Calculated properties

[r2SCAN+rVV10] EtSH adsorbed on GaAs(100)-(2×2), ending in As-S pairs, coverage 0.78 per nm², intact: deformation energy of the surface = 0.12 eV, deformation energy of the adsorbate = 0.01 eV, interaction energy of the deformed adsorbate and surface = -0.75 eV, nonlocal dispersion term of the adsorption energy = -0.30 eV
[r2SCAN+rVV10] CoCp(CO)2 adsorbed on hydroxylated wurtzite ZnO(10-10), with 3.0 terminal OH, 3.0 bridging OH and 3.0 H2O per nm², coverage 0.75 per nm², intact: deformation energy of the surface = 0.02 eV, deformation energy of the adsorbate = 0.00 eV, interaction energy of the deformed adsorbate and surface = -0.64 eV, nonlocal dispersion term of the adsorption energy = -0.37 eV